Computed values

r2SCAN + SOC gives conduction-band electrons in calcite-type scandium borate a highest power factor over relaxation time (300 K) of 15 ×10¹⁰ W/(m K² s), a highest power factor over relaxation time (600 K) of 36 ×10¹⁰ W/(m K² s) and a highest power factor over relaxation time (900 K) of 51 ×10¹⁰ W/(m K² s).
r2SCAN+U gives CrO4W (Cmmm) (T = 600 K) a median speed (heat carriers along the worst direction) of 2.6 km/s and a median lifetime (heat carriers along the worst direction) of 10 ps.
r2SCAN + SOC gives holes in WMoSe4 (P-3m1) (remark: The undoped crystal's own electrons and holes change the coefficient by 10 μV/K or more up to 10¹⁸ per cm³ at 900 K, and the second set's often at heavier doping and lower temperature too. Those values hang on the gap, and on giving electrons and holes the same relaxation time. r2SCAN usually makes a gap too narrow. HSE06 gives these bands a gap of 1.31 eV) a Seebeck coefficient at 600 K (doping 1e+18 per cm³) of 596 μV/K, a Seebeck coefficient at 600 K (doping 1e+19 per cm³) of 399 μV/K, a Seebeck coefficient at 600 K (doping 1e+20 per cm³) of 210 μV/K and a Seebeck coefficient at 600 K (doping 1e+21 per cm³) of 68 μV/K.
r²SCAN gives Li2BeF4 (R-3) (remark: without LO-TO splitting) a highest zone-center phonon of 877 cm-1.
r²SCAN gives Hf2ZrN (Cmmm) a mean phonon frequency (Hf) of 141 cm-1, a mean phonon frequency (Zr) of 158 cm-1 and a mean phonon frequency (N) of 498 cm-1.
r2SCAN + SOC predicts that conduction-band electrons in ordered Mg0.75Cd0.125Zn0.125O (P4/mmm) has a highest power factor over relaxation time (300 K) of 2.4 ×10¹⁰ W/(m K² s), a highest power factor over relaxation time (600 K) of 6.6 ×10¹⁰ W/(m K² s) and a highest power factor over relaxation time (900 K) of 12 ×10¹⁰ W/(m K² s).
r²SCAN gives CrSi2-type niobium digermanide a compliances at 0 K (S11 + S12) of 3.06 1/TPa, a compliances at 0 K (S13) of -0.57 1/TPa and a compliances at 0 K (S33) of 2.78 1/TPa.
r2SCAN+U predicts that manganese selenate (MnSeO4) (Cmcm) has a rms displacement at 298 K (Mn, a) of 0.104 Å, a rms displacement at 298 K (Mn, b) of 0.096 Å, a rms displacement at 298 K (Mn, c) of 0.088 Å, a rms displacement at 298 K (Se, a) of 0.072 Å, a rms displacement at 298 K (Se, b) of 0.081 Å and a rms displacement at 298 K (Se, c) of 0.088 Å.
r2SCAN+rVV10 predicts that CuKTe (P6_3/mmc) (T = 300 K) has a median speed (heat carriers along the best direction) of 1.8 km/s and a median lifetime (heat carriers along the best direction) of 9.5 ps.
HSE predicts that the Te 3d5/2 core level of Pb3SnTe4 (P4/mmm) has a binding energy from the valence band top of 569.29 eV.
r²SCAN gives O6Pb2SbTm (R-3) a strongest infrared line of 307 cm-1, a strongest infrared line's intensity of 2113 km/mol, a total infrared intensity of 9386 km/mol and a highest polar longitudinal frequency of 683 cm-1.
r²SCAN gives Al4S7Sr (Pmn2_1) a powder d of 2.37 pm/V, a largest d with pump and harmonic polarised alike of 5.12 pm/V and a Miller ratio of 0.063 pm/V.
r²SCAN gives zinc gallium selenide (ZnGa2Se4) (P-42m) a rms displacement at 298 K (Zn, c) of 0.106 Å, a rms displacement at 298 K (Zn, perpendicular to c) of 0.113 Å, a rms displacement at 298 K (Ga, c) of 0.105 Å, a rms displacement at 298 K (Ga, perpendicular to c) of 0.098 Å, a rms displacement at 298 K (Se, c) of 0.098 Å and a rms displacement at 298 K (Se, perpendicular to c) of 0.099 Å.
r²SCAN predicts that LaMg2VN4 (Pmn21) (at 300 K) has a lattice thermal conductivity within one 100 nm grain (a) of 5.6 W/(m K), a lattice thermal conductivity within one 100 nm grain (b) of 2.9 W/(m K) and a lattice thermal conductivity within one 100 nm grain (c) of 4.4 W/(m K).
r²SCAN gives BaCu2F8 (C2) (T = 300 K) a frequency below which heat is carried (50%) of 35 cm-1 and a frequency below which heat is carried (90%) of 128 cm-1.
r²SCAN gives the O(1s) photoemission peak of rhombohedral barium bismuthate (R-3) (reference: IrO2, in space group 136) a binding energy from the valence band top of 528.46 eV, a binding energy shift of -1.54 eV, an initial state part of the shift of -2.17 eV and a screening part of the shift of 0.63 eV.